Calculated properties

[DFT (PBEsol)] Au2Pb (Fd-3m), -2% biaxial strain in the (001) plane (remark: doubtful): energy relative to the unstrained cell = 5.991 meV/atom
[PET-MAD-S 1.6 (machine-learned potential)] Bi₃Sr₄ (No. 220), under uniaxial strain of +2.4% in the [111] direction: energy relative to the unstrained cell = 1.775 meV/atom, uniaxial stress, positive in tension = 0.656 GPa